First-principles data

[HSE06] BaCu2Te2 (I4/mmm): cell volume per atom = 26.1 Å^3/atom
[r2SCAN-L] Cu3RhAl4 (Im-3m): cell volume per atom = 13.1 Å^3/atom
[PET-OMat-S (machine-learned potential)] ordered Cs0.5K0.5Br0.5I0.5 (R3m), -1% uniaxial deformation along [0001]: cell volume per atom = 48.2 Å^3/atom
[r2SCAN] RbScTe2 (R-3m), -1% uniaxial deformation along [1-100]: cell volume per atom = 34.1 Å^3/atom